Computed values

## bixbyite indium sesquioxide, Tc substitutional on In (TcIn), charge +2, spin 1, on the In site with 6 O at a mean 2.19 Å, about C2 symmetry, nucleus: In with 6 O at 2.12 to 2.36 Å, 3.87 Å from the atom with the most spin, mean of 2 alike
PBEsol on HSE06 geometries results
indium-115 quadrupole coupling constant eQV_zz/h: 229 MHz
site spin magnetisation (Voronoi-cell integration): 0.002 electrons